Simulation summary

Crystal, Symmetry, System, Functional, Remark, Specific surface energy [J/m^2]
NiYb, Pnma, "(010)-oriented surface, 5.8 Å thick", PBEsol, doubtful, 1.36
SrCoRuGe2, I-4m2, "(100)-oriented surface, 8.2 Å thick", r2SCAN+rVV10, -, 1.74
Ge2Te2S, Cmc21, "(100)-oriented surface, 3.8 Å thick", r²SCAN, doubtful: it includes the strain energy of another functional's geometry, 0.12
TaNb2Al, P4/mmm, "(110)-oriented surface, 4.8 Å thick", PET-MAD-S 1.6 (machine-learned potential), -, 2.20
Ca2IrZn6, P-3m1, "(0001)-oriented surface, 17.9 Å thick", vdW-DF-C09, doubtful: it includes the strain energy of another functional's geometry, 1.43
η-TiNi3, P63/mmc, "(0001) surface, 6.2 Å film", LDA, doubtful: it includes the strain energy of another functional's geometry, 2.72
tetrataenite (FeNi), -, "(110)-oriented surface, 7.0 Å thick", PBEsol, -, 2.76
CaPd2SiP, I4mm, "(100)-oriented surface, 6.2 Å thick", HSE06, doubtful: it includes the strain energy of another functional's geometry, 1.13
PdAuSn6Sb2, C2, "(100)-oriented surface, 5.8 Å thick", PET-MAD-S 1.6 (machine-learned potential), "doubtful: the cells may differ in a second way, such as a distortion that only some of them made, so their differences needn't come from the stated change", 0.33
LaAuS2, C2/m, "(010)-oriented surface, 6.9 Å thick", PBEsol+D3(BJ), doubtful: it includes the strain energy of another functional's geometry, 0.85
RhIn2, Fm-3m, "(111)-oriented surface, 10.9 Å thick", r²SCAN, -, 0.90
Cu3Ge, I4/mmm, "(100)-oriented surface, 3.7 Å thick", r²SCAN, -, 1.28
TlF3, Pnma, "(010)-oriented surface, 10.6 Å thick", PBEsol, -, 0.17
MgNi2Cu3, R-3m, "(0001)-oriented surface, 18.8 Å thick", r²SCAN, -, 1.25
Ag5Al, P-62m, "(10-10)-oriented surface, 17.1 Å thick", EAM (force field), -, 1.09
Ta2VFe, Fm-3m, "(110)-oriented surface, 4.3 Å thick", MACE-MPA-0 (machine-learned potential), -, 2.24
LaIrAl2, R3m, "(11-20) surface, 8.7 Å film", LDA, doubtful: it includes the strain energy of another functional's geometry, 1.40
BeCd2O3, Cmc21, "(110)-oriented surface, 15.0 Å thick", PBEsol, -, 1.80
SrPdNiAl5, Imm2, "(010)-oriented surface, 10.8 Å thick", HSE06, doubtful: it includes the strain energy of another functional's geometry, 1.38
Mg6PtGa2, P-62m, "(10-10)-oriented surface, 13.4 Å thick", PET-OMat-S (machine-learned potential), -, 0.77
FeRh4, I4/mmm, "(001)-oriented surface, 9.2 Å thick", r²SCAN, not the ground state; doubtful, 2.74
B2 ErZn, Pm-3m, "(110) surface, 7.4 Å film", MACE-MPA-0 (machine-learned potential), -, 1.02
ZrTiMo2C4, C2/m, "(010) surface, 4.6 Å film", PBEsol, -, 3.19
SrSnS2, Pmn21, "(110)-oriented surface, 11.7 Å thick", r²SCAN, -, 0.65
Sc2Ni2Zn, Immm, "(010) surface, 10.2 Å film", r²SCAN, -, 1.85
LaRhPdSi2, I-4m2, "(100)-oriented surface, 6.2 Å thick", AM05, doubtful: it includes the strain energy of another functional's geometry, 1.61
FeBi2, I4/mcm, "(101) surface, 10.9 Å film", PET-OMat-S (machine-learned potential), -, 0.33
Pd4Au3, Immm, "(010)-oriented surface, 7.9 Å thick", EAM (force field), -, 1.37
Mg4AuZn3, R-3m, "(10-10) surface, 5.3 Å film", PBEsol, -, 0.83
Zr2CrN3, Immm, "(010)-oriented surface, 6.7 Å thick", HSE06, doubtful: it includes the strain energy of another functional's geometry, 1.23
CrTiZrN3, I4mm, "(110)-oriented surface, 6.5 Å thick", PET-OMat-S (machine-learned potential), -, 0.95
HfZr2N, Immm, "(010) surface, 6.6 Å film", PBEsol, -, 1.87